Calculated properties

| Compound | Symmetry | Case | Method | Remark | Result |
|---|---|---|---|---|---|
| tetragonal Cu2NiV | I-4m2 | - | DFT (r2SCAN) | - | density of states within about 0.4 eV of the Fermi energy 0.784 states/eV per atom; degree of spin polarisation around E_F 38.23 %; maximum atom-resolved spin moment 1.277 Bohr magnetons |
| monoclinic LuN3W | C2/c | - | optPBE-vdW | - | hole effective mass (harmonic mean over directions) 0.904 m_e |
| orthorhombic Au2BaSe4V(010) surface | I222 | 7.8 Å thin film | BEEF-vdW | - | maximum atom-resolved spin moment 1.087 Bohr magnetons |
| monoclinic MoSe2Te2W | Cm | - | optB88-vdW | - | CBM effective mass 0.56 m_e |
| Ge6S3SeTe2 | Pm | neutral S vacancy (site 3 of 3), 24-atom cell, from the pure elements | hybrid DFT (HSE06) | doubtful: it includes the strain energy of another functional's geometry | formation enthalpy 1.96 eV |
| 2H-niobium disulfide | - | In_Nb defect, 1 out of 8 | TASK | - | density of states within about 0.4 eV of the Fermi energy 0.454 states/eV per atom |
| orthorhombic lithium ozonide(010) surface | Imm2 | 9.9 Å thin film | DFT (PBEsol) | doubtful | E_vac − E_F 6.31 eV |
| monoclinic C3O2Zr6 | C2/m | - | DFT (r2SCAN) | - | density of states within about 0.4 eV of the Fermi energy 0.293 states/eV per atom |
| cubic CoFe(110) surface | Pm-3m | 4.0 Å thin film | DFT (r2SCAN) | - | surface energy γ 2.66 J/m2 |
| tetragonal MgPd12Sc3 | P4/mmm | neutral V_Pd defect (site 4 of 5), 32 atoms per supercell, pure elements as reference | r2SCAN+SOC | doubtful: it includes the strain energy of another functional's geometry | formation enthalpy 1.65 eV |
| monoclinic Cu2S3Zr(100) surface | C2/m | 9.1 Å thin film | hybrid DFT (HSE06) | - | CBM depth below vacuum 3.71 eV |
| hexagonal AuHfIn | P-6m2 | Mg_In defect, 1 out of 12 | TM | doubtful: it includes the strain energy of another functional's geometry | ΔE_sub 0.53 eV |
| KCdIrCl6 | C2 | - | hybrid DFT (HSE06) | - | atomic volume 28.6 A^3/atom |
| tetragonal AgHfZr | P4/nmm | neutral V_Hf defect, periodic cell with 24 atoms | MS1 | - | density of states within about 0.4 eV of the Fermi energy 0.877 states/eV per atom |
| MgHfPtZn | F-43m | - | hybrid DFT (HSE06) | - | calculated bandgap energy 0.00 eV |
| tetragonal AlCu2Te4Zn | I-42m | Cl_Te defect, 1 out of 16 | DFT (PBEsol) | - | density of states within about 0.4 eV of the Fermi energy 0.376 states/eV per atom |
| tetragonal Ga5RuU | P4/mmm | - | DFT (r2SCAN) | - | density of states within about 0.4 eV of the Fermi energy 0.615 states/eV per atom; maximum atom-resolved spin moment 2.129 Bohr magnetons |
| cubic MoTiV2 | Fm-3m | - | DFT (PBEsol) | - | K_0 191 GPa |
| tetragonal AgCu5 | P4/mmm | - | optPBE-vdW | - | density of states within about 0.4 eV of the Fermi energy 0.308 states/eV per atom |
| Sn3GeO8 | Cm | neutral Ge-on-Sn antisite (site 3 of 3), 36-atom cell, from the pure elements | PBEsol+D3(BJ) | doubtful: it includes the strain energy of another functional's geometry | formation enthalpy 0.23 eV |
| monoclinic Al3As2Sb | Pm | - | DFT (r2SCAN) | - | length of lattice vector a 7.162 Å; b 4.134 Å; unit-cell parameter c 10.11 Å |
| monoclinic Hf2S10SnTi2 | C2/m | two-dimensional structure, number of layers: 1 | rev-vdW-DF2 | - | CBM depth below vacuum 5.93 eV |
| CoCuAl | P3m1 | - | EAM (force field) | doubtful: it relaxed to a cell whose proportions differ from the given one's by over 8% | polycrystalline shear modulus in the Voigt-Reuss-Hill approximation 30.16 GPa; polycrystalline Young's modulus (Hill) 80.69 GPa; elastic constant C11 133.7 GPa; elastic constant C12 60.82 GPa; elastic constant C13 49.49 GPa; elastic constant C33 159.0 GPa |
| tetragonal Ni2RuW | P4/mmm | - | HSEsol | - | density of states within about 0.4 eV of the Fermi energy 0.497 states/eV per atom; polycrystalline shear modulus in the Voigt-Reuss-Hill approximation 146.8 GPa; polycrystalline Young's modulus (Hill) 381.2 GPa; elastic constant C11 463.1 GPa; elastic constant C12 286.9 GPa; elastic constant C13 227.2 GPa |